| Compound | Symmetry | Case | Theory | Result |
|---|---|---|---|---|
| W2Mo2S5Te3 | P3m1 | -2.4% uniaxial strain along [11-20] | rev-vdW-DF2 | E$_{strain}$ 7.332 meV per atom; stress along the uniaxial loading direction (positive for tension) -4.840 GPa |
| Ag2Cu3Al5 | Cm | -2.4% biaxial strain in the (100) plane | r2SCAN meta-GGA | lattice parameter along the a axis 12.53 Å; cell parameter along the b axis 4.043 Å; lattice constant c 7.047 Å; density ρ 6.108 g/cc; mean distance to the closest neighbouring atom 2.472 Å; min. Al–1NN distance 2.399 Å |
| ordered Hg$_{0.6}$Zn$_{0.4}$S | I$\bar{4}$m2 | -0.5% uniaxial strain parallel to [001] | Stillinger-Weber (force field) | E$_{strain}$ 0.101 meV per atom; stress along the uniaxial loading direction (positive for tension) -0.279 GPa |
| K$_2$P$_2$Rb$_2$Zn | R$\bar{3}$m | - | HSE06 hybrid DFT | calculated E$_g$ 1.5 eV |